Simulation summary

With rVV10, we obtain for C<sub>18</sub>H<sub>10</sub>I<sub>2</sub>N<sub>2</sub> (P2<sub>1</sub>/c) a lowest zone-center optical phonon frequency (negative if imaginary) of 22.51 cm^-1.

Calculations on C13H16Ru (P212121) (at 4 GPa) with HISS yield a computed energy gap of 4.49 eV.

Calculations on HgSn<sub>2</sub>S<sub>3</sub> (I4/mmm) with rVV10 yield an elastic stiffness coefficient c<sub>33</sub> of 80.36 GPa, an elastic stiffness coefficient c<sub>44</sub> of 10.34 GPa, a Poisson's ratio (Hill) of 0.356, a longitudinal sound speed in the polycrystalline material of 3.640 km/s, a v<sub>t</sub> (polycrystal) of 1.721 km/s and a Debye temperature Θ<sub>D</sub> from the average sound velocity of 199.0 K.

With DFT (PBEsol), we obtain for IrZrAs (P4/nmm) a V/N of 19.7 Å^3/atom.

With rVV10, we obtain for NiFe<sub>3</sub>Zr<sub>2</sub> (R-3m) (remark: not the ground state) a V/N of 14.3 Å^3/atom.

With hybrid DFT (HSE06), we obtain for Zn<sub>3</sub>SeTe<sub>2</sub> (C222) (-1.5% isotropic strain within the (001) plane) a V/N of 23.9 Å^3/atom.

Calculations on In3Te4 (R-3m) with rVV10 yield a V/N of 32.4 Å^3/atom.

Calculations on ordered Sc<sub>0.6</sub>In<sub>0.2</sub>Al<sub>0.2</sub>N (R3m) with rev-vdW-DF2 yield a hole effective mass (harmonic mean over directions) of 0.601 mₑ.

With MACE-MPA-0 (machine-learned potential), we obtain for In<sub>4</sub>Fe<sub>3</sub>Mn (P4/mmm) a ΔH<sub>f</sub> of 0.28 eV atom⁻¹.

Calculations on AlScIn<sub>2</sub>O<sub>6</sub> (C2/m) with hybrid DFT (HSE06) yield a V/N of 11.0 Å^3/atom.

Calculations on AlCuAu<sub>2</sub>Te<sub>4</sub> (C2) with DFT (r2SCAN) yield a DOS within ~0.4 eV of E<sub>F</sub> of 0.530 states/eV per atom and an energy relative to the ordered I-42m structure of 5.381 meV atom⁻¹.

Calculations on SbTeSe4 (C2) with PET-MAD-S 1.6 (machine-learned potential) (remark: doubtful: it includes the strain energy of another functional's geometry) yield a ΔH<sub>f</sub> of -0.10 eV atom⁻¹.

Calculations on In<sub>4</sub>N<sub>2</sub>PAs (Amm2) with DFT (PBEsol) yield an energy relative to the ordered Pmm2 structure of -18.61 meV atom⁻¹.

Calculations on PtCeSi (I4<sub>1</sub>md) with DFT (PBEsol) yield a spectral reflectance at 589 nm of 55.76 %, a n(589 nm) of 2.387, an imaginary part of the refractive index at 589 nm of 3.180, a n(193 nm) of 1.539 and an imaginary part of the refractive index at 193 nm of 1.905.

Calculations on ScCaSb<sub>2</sub> (I4/mmm) ((001) in-plane biaxial strain of +3.6%, no out-of-plane cell relaxation) with rev-vdW-DF2 yield a DOS within ~0.2 eV of E<sub>F</sub> of 0.720 states/eV per atom.

With DFT (PBEsol), we obtain for anti-CdI2-type Ti2O (P-3m1) a V/N of 11.9 Å^3/atom.

Calculations on C6H16B2Cl4N2 (P-1) (+1.5% biaxial strain in the (001) plane) with HSE06+D3 yield an a of 6.507 angstrom, a length of lattice vector b of 7.044 angstrom, a unit cell dimension c of 7.773 angstrom, a mass per unit volume of 1.522 g/cm^3, a mean distance to the closest neighbouring atom of 1.247 angstrom and a smallest first-neighbour distance of carbon of 1.084 angstrom.

Calculations on Ga<sub>4</sub>V<sub>8</sub>BC<sub>3</sub> (R3m) (+1.6% isotropic strain within the (0001) plane) with DFT (PBEsol) yield a DOS within ~0.4 eV of E<sub>F</sub> of 0.553 states/eV per atom, an E(ε) − E(0) of 5.925 meV atom⁻¹ and a mean biaxial stress (tension positive) of 5.160 GPa.

With EAM (force field), we obtain for Fe5Co2Ni (I4/mmm) an elastic stiffness coefficient c<sub>44</sub> of 119.8 GPa, a Poisson's ratio (Hill) of 0.330, a longitudinal sound speed in the polycrystalline material of 5.592 km/s, a v<sub>t</sub> (polycrystal) of 2.817 km/s and a Debye temperature Θ<sub>D</sub> from the average sound velocity of 416.7 K.

With hybrid DFT (HSE06), we obtain for Al<sub>3</sub>In<sub>4</sub>P<sub>4</sub>As<sub>3</sub> (R3m) (at a pressure of 0.5 GPa) a computed energy gap of 1.60 eV.

Calculations on K2BaTa2O7 (I4/mmm) (on the lattice of K2SrTa2O7) with HLE17 yield a hole effective mass (harmonic mean over directions) of 1.993 mₑ.

Calculations on AuTlCl4 (C2/m) with rev-vdW-DF2 yield a ΔH<sub>f</sub> of -0.68 eV atom⁻¹.

Calculations on CoIr<sub>5</sub>Ta<sub>2</sub> (Amm2) (+0.5% isotropic strain within the (001) plane) with DFT (r2SCAN) yield a longest Co–X distance (X = first-shell neighbor) of 2.801 angstrom and a (001) out-of-plane strain of -0.338 %.

Calculations on PbSr<sub>5</sub>S<sub>6</sub> (P-31m) with PET-MAD-S 1.6 (machine-learned potential) yield a V/N of 27.7 Å^3/atom.

Calculations on Sn<sub>2</sub>CuAu<sub>2</sub>Ni (Immm) with PET-OMat-S (machine-learned potential) yield a bulk elastic modulus of 96 GPa.

Calculations on Cu<sub>2</sub>NiTaTi (P4/nmm) (-3.6% isotropic strain within the (110) plane) with DFT (PBEsol) yield a V/N of 12.8 Å^3/atom.

Calculations on La<sub>3</sub>O (P6<sub>3</sub>22) with hybrid DFT (HSE06) yield a lowest zone-center optical phonon frequency (negative if imaginary) of 50.48 cm^-1.

Calculations on CoIr<sub>5</sub> (Amm2) (parallel (FM) spin order) with AM05 yield a magnetic moment per atom of 0.24 μB per atom.

Calculations on RhZnSi<sub>2</sub> (P4/nmm) (uniaxial strain ε = +4.5% along [010]) with hybrid DFT (HSE06) (remark: doubtful) yield an E(ε) − E(0) of 2.816 meV atom⁻¹.

With SevenNet-l3i5 (machine-learned potential), we obtain for Cr2HfVN4 (R3m) a ΔH<sub>f</sub> of -0.93 eV atom⁻¹.

Calculations on NS<sub>2</sub> (P4<sub>2</sub>nm) (at a pressure of 8 GPa) with HSE06+D3(BJ) yield a computed lowest direct band-gap energy E<sub>dir</sub> of 1.701 eV.

With hybrid DFT (HSE06), we obtain for CoAl2 (I4/mmm) a ΔH<sub>f</sub> of -0.26 eV atom⁻¹.